Calculated properties

compound & system & functional & remark & result \\
\hline
an O vacancy near the interface of amorphous SiO2 on β-Ga2O3(-201) & 6.1 Å into the β-Ga2O3 from interface 2, at a site bonded to 4 Ga & HISS & one site in one model; not converged with the cell's size; an unsure charge correction; the same calculation in HSE06 missed its lab check & ε(+2/0) − E$_{VBM}$(β-Ga$_{2}$O$_{3}$) 3.70 eV \\
complex of one oxygen vacancy and 2 hydrogen atoms near the interface of amorphous Al$_{2}$O$_{3}$ with the β-Ga$_{2}$O$_{3}$($\bar{2}$01) substrate & 3.3 Å into β-Ga$_{2}$O$_{3}$ from interface 1 & r2SCAN & one site in one model; one charge is only metastable; the passivant doesn't stay bonded at the defect; includes a wider rearrangement of the stack; its depth differs with its charge; the same calculation in HSE06 missed its lab check & ε(+3/+2) − E$_{VBM}$(β-Ga$_{2}$O$_{3}$) -1.07 eV \\